DFT results

N vacancy in the near-interface region of SiO₂ on polar-face Al₀.₂₅Ga₀.₇₅N, 0.7 Å into the Al0.25Ga0.75N from interface 2, the N face, (000-1), of Al0.25Ga0.75N against SiO2, at a site bonded to 1 Al + 2 Ga + 1 Si
functional: r2SCAN
remark: one site in one model; shallow levels aren't counted; the defect moves or rebonds away from this site; includes a wider rearrangement of the stack
thermodynamically stable charge state for E_F at the Al₀.₂₅Ga₀.₇₅N valence band maximum: 3 e
most stable defect charge when the Fermi energy is at the bottom of the Al₀.₂₅Ga₀.₇₅N conduction band: 1 e

N-vacancy–2H complex near the interface of an Al₂O₃ overlayer on Al₀.₂₅Ga₀.₇₅N(0001), 1.5 Å into the Al₀.₂₅Ga₀.₇₅N from its (0001) gallium-face interface with Al₂O₃ (interface 1)
functional: TASK
remark: one site in one model; shallow levels aren't counted; the passivant doesn't stay bonded at the defect; the defect moves or rebonds away from this site; its depth differs with its charge
thermodynamically stable charge state for E_F at the Al₀.₂₅Ga₀.₇₅N valence band maximum: 5 e
most stable defect charge when the Fermi energy is at the bottom of the Al₀.₂₅Ga₀.₇₅N conduction band: -1 e